DFT results

compound	case	theory	remark	¹¹⁵In quadrupolar coupling constant C_Q [MHz]	quadrupolar asymmetry parameter ηQ
glassy In2O3	In atom (bonded to 5 O; to 6 O without the defect; 2.47 Å from the defect) at an O vacancy (charge +2; the missing O was bonded to 4 In; nearest metals In at 2.3 Å, In at 2.5 Å, In at 2.5 Å, In at 2.6 Å and In at 3.1 Å)	DFT (r2SCAN)	such values missed their lab check, which had only other elements; a learned potential made the glass	230	0.34
glassy InGaZnO4	In atom (with a share of the trapped electrons; neighbours O at 2.14, 2.25, 2.26, 2.29 and 2.46 Å; nearest metal Zn at 2.69 Å; 1.94 Å from the defect) at an O vacancy (charge 0; the missing O was bonded to 1 In and 3 Zn; nearest metals Zn at 1.6 Å, Zn at 1.8 Å, In at 1.9 Å, Zn at 2.5 Å and Ga at 3.3 Å)	DFT (r2SCAN)	such values missed their lab check, which had only other elements; a learned potential made the glass	-220	0.63